Simulation summary

[r2SCAN+rVV10] 2×1-reconstructed clean Si(001) surface at +3.0% biaxial in-plane strain, reaction N (adatom) + Si (top layer) → N (top layer) + Si (adatom) (incorporation of an adatom), 2.51 nm² cell (remark: not checked against measurements; a bare dimer is flat rather than buckled in some state; its electronic state is in doubt; on this stretched face a flat dimer may be lower): incorporation energy (negative if favorable) = 0.15 eV